Computed values

| Crystal | Symmetry | experimental value | Method | Remark | E_f [eV per atom] |
|---|---|---|---|---|---|
| Ti3CN2 | P21/m | - | LDA | doubtful: it includes the strain energy of another functional's geometry | -1.83 |
| wurtzite beryllium oxide | P63mc | formation enthalpy = -610.9 kJ/mol (hexagonal, 293 K) | PW91 | doubtful: it includes the strain energy of another functional's geometry | -2.78 |